Simulation summary

Task: estimate the hybrid DFT (HSE06) result for ordered Ba0.25Sr0.75S (110) [P4/mmm, tetragonal] (9.1 Å thick film).
Answer: computed Eg^dir 3.360 eV

Q: What does DFT-LDA give for an ultrathin sheet of CaZnAsCl [R-3m, rhombohedral] (layer count 1)?
A: The ΔEf is -1.41 eV/atom.